DFT results

r²SCAN run on amorphous InGaZnO4 of low density (5.24 g/cm³), O atom (bonded to 2 In and 1 Zn; 3.50 Å from the defect) at interstitial H (charge +1; as a hydroxyl; nearest metals Ga at 2.3 Å, Zn at 2.6 Å, Zn at 2.8 Å, Ga at 3.3 Å and In at 3.5 Å) (remark: such values missed their lab check; a learned potential made the glass) finished: quadrupole coupling C_Q of ¹⁷O = 5.09 MHz, field-gradient asymmetry η = 0.28